DFT results

r2SCAN gives the (001) facet of Au2Ru3Hf4Na [No. 123] (alternative termination) a surface energy per unit area of 0.77 J m⁻².
HSE06 gives Sr3BN3 [No. 123] a calculated Eg of 1.33 eV.